HSE06 on r2SCAN geometries predicts that an In atom (bonded to 6 O; 2.63 Å from the defect) at interstitial H (charge -1; as a hydroxyl; nearest metals Zn at 2.4 Å, Zn at 2.5 Å, Zn at 2.6 Å, In at 2.6 Å and Ga at 2.8 Å) in amorphous InGaZnO4 (remark: such values missed their lab check, which had only other elements; a learned potential made the glass; it may ionize in a larger cell; metals trap two of the electrons, and in HSE06 such forms are almost never as stable as charge +1) has a quadrupole coupling C_Q of ¹¹⁵In of 196 MHz.